DFT results

Mn-decorated Σ13(510)/[001] STGB in bcc-Mo, substitutional (Mo replaced), solute loading 1.32 atoms per nm² | PBEsol + Landauer transport (remark: the same calculation in r2SCAN missed its lab check on pure metals' clean boundaries; the functionals differ widely on the added resistance; what a magnetic solute adds depends strongly on the functional; the functionals differ on the solute's moment; may not be converged) | RA_↑: 1.14 fΩ m² | AR_↓: 1.14 fΩ m²
Ru impurity at the Σ17 (410)/[001] symmetric tilt boundary of fcc Cu, substitutional (Cu replaced), solute loading 1.26 atoms per nm² | r2SCAN + Landauer transport (remark: this method missed its lab check on pure metals' clean boundaries; what a magnetic solute adds depends strongly on the functional; the functionals differ on the solute's moment; may not be converged) | RA_↑: 0.365 fΩ m² | AR_↓: 0.654 fΩ m²
Mn replacing Co at the Σ = 9 (221)[1-10] symmetrical tilt grain boundary in C1 (fluorite) CoSi<sub>2</sub>, 2.36 solute atoms/nm² | r2SCAN + Landauer transport (remark: this method missed its lab check on pure metals' clean boundaries; a lower, rearranged form isn't counted; what a magnetic solute adds depends strongly on the functional; the functionals differ on the solute's moment; may not be converged) | RA_↑: 4.06 fΩ m² | AR_↓: 3.03 fΩ m²
manganese incorporated on the aluminum sublattice at the Σ5 (210) symmetric tilt grain boundary about [001] in CsCl-type RuAl, 2.51 solute atoms/nm² | LDA + Landauer transport (remark: the same calculation in r2SCAN missed its lab check on pure metals' clean boundaries; what a magnetic solute adds depends strongly on the functional; may not be converged) | RA_↑: 3.78 fΩ m² | AR_↓: 3.78 fΩ m²
Mn at the Σ9 (114)[1-10] symmetric tilt grain boundary in fcc Rh, substituting for Rh, 3.26 solute atoms per nm² | PBEsol + Landauer transport (remark: the same calculation in r2SCAN missed its lab check on pure metals' clean boundaries; what a magnetic solute adds depends strongly on the functional; may not be converged) | RA_↑: 1.07 fΩ m² | AR_↓: 1.16 fΩ m²
cobalt incorporated on the nickel sublattice at the Σ5 (210) symmetric tilt grain boundary about [001] in CsCl-type NiAl, 2.73 solute atoms/nm² | r2SCAN + Landauer transport (remark: this method missed its lab check on pure metals' clean boundaries; the solute hardly binds there; the solute's site lies off the boundary plane; what a magnetic solute adds depends strongly on the functional; the functionals differ on the solute's moment; may not be converged) | RA_↑: 1.55 fΩ m² | AR_↓: 2.65 fΩ m²